Task: estimate the HSE result for HgTh(AsO4)2 (I-4m2, tetragonal).
Answer: calculated least direct gap 4.22 eV

Task: estimate the HSE06+D3 result for magnesium selenite (R-3, rhombohedral).
Answer: calculated least direct gap 6.10 eV, density 3.93 g/cm³ and energy above competing phases 33 meV/atom

Q: What does HSE give for K2MgF4 (I4/mmm, tetragonal)?
A: The calculated least direct gap is 8.99 eV.

Task: estimate the r2SCAN+rVV10 result for NaYMgCl6 (C2).
Answer: calculated least direct gap 5.69 eV

Task: estimate the HSE result for LaTeS (Cmce, orthorhombic).
Answer: calculated least direct gap 1.86 eV

Task: estimate the HSE result for Ca6WH12 (R-3, rhombohedral).
Answer: calculated least direct gap 1.30 eV

Task: estimate the HSE result for LaBi3O4I4 (Amm2).
Answer: calculated least direct gap 2.49 eV

Q: What does HSE give for SnF4 (I4/mmm)?
A: The calculated least direct gap is 5.86 eV.

Task: estimate the HSE result for LiYS2 (R-3m, rhombohedral).
Answer: calculated least direct gap 3.98 eV

Q: What does HSE give for CsNa3TiO4 (Cmcm, orthorhombic)?
A: The calculated least direct gap is 4.82 eV.

Task: estimate the HSE result for PbHfO4 (I4_1/a, tetragonal).
Answer: calculated least direct gap 2.90 eV

Task: estimate the HSE result for InSnF7 (P2_1, monoclinic).
Answer: calculated least direct gap 5.61 eV